Computed values

## TiCu2Hg in Fm-3m
r2SCAN meta-GGA results
volumetric mass density: 10.67 g cm⁻³
energy relative to competing phases: 72 meV per atom
cohesive energy: 3.26 eV atom⁻¹
DOS(EF): 0.47 per eV per atom

## MgCu3Al4Sn in I-4m2
r2SCAN meta-GGA results
volumetric mass density: 4.78 g cm⁻³
energy relative to competing phases: 64 meV per atom
cohesive energy: 3.60 eV atom⁻¹
DOS(EF): 0.28 per eV per atom

## BaGa2Ge2 in I4/mmm
GGA-PBE results
volumetric mass density: 5.81 g cm⁻³
energy relative to competing phases: 51 meV per atom
cohesive energy: 3.29 eV atom⁻¹
DOS(EF): 0.39 per eV per atom

## Mo2N in P63/mmc
GGA-PBEsol results
volumetric mass density: 9.56 g cm⁻³
DOS(EF): 0.84 per eV per atom
lab value: Mo2N (fcc, Fm-3m): density = 9.46 g/cm³

## TiWO2(PO4)2 in P1
r2SCAN+rVV10 results
volumetric mass density: 4.55 g cm⁻³
energy relative to competing phases: 12 meV per atom
cohesive energy: 6.09 eV atom⁻¹

## Hg3TaClF5 in Cm
r2SCAN+rVV10 results
volumetric mass density: 8.18 g cm⁻³
energy relative to competing phases: 43 meV per atom
cohesive energy: 3.83 eV atom⁻¹
DOS(EF): 0.07 per eV per atom

## Y2PdCd in Fm-3m
GGA-PBEsol results
volumetric mass density: 7.22 g cm⁻³
DOS(EF): 0.59 per eV per atom

## zinc blende InN
r2SCAN+rVV10 results
volumetric mass density: 6.91 g cm⁻³
energy relative to competing phases: 13 meV per atom
cohesive energy: 3.86 eV atom⁻¹
DOS(EF): 0.00 per eV per atom
lab value: density = 6.97 g/cm³ (cubic, X-ray); InN (P63mc): cohesive energy = 3.86 eV per atom (heats of formation)

## ZnBr3Cl in C2/c
r2SCAN+rVV10 results
volumetric mass density: 3.69 g cm⁻³
energy relative to competing phases: 37 meV per atom
cohesive energy: 2.16 eV atom⁻¹

## AgCu2Se2 in P-421m
r2SCAN meta-GGA results
volumetric mass density: 6.89 g cm⁻³
energy relative to competing phases: 14 meV per atom
cohesive energy: 3.30 eV atom⁻¹
DOS(EF): 0.82 per eV per atom

## LuCI in C2/m
r2SCAN+rVV10 results
volumetric mass density: 7.57 g cm⁻³
energy relative to competing phases: 1 meV per atom
cohesive energy: 5.56 eV atom⁻¹
DOS(EF): 0.32 per eV per atom

## NbON in Pca21
r2SCAN meta-GGA results
volumetric mass density: 6.49 g cm⁻³
energy relative to competing phases: 48 meV per atom
cohesive energy: 6.61 eV atom⁻¹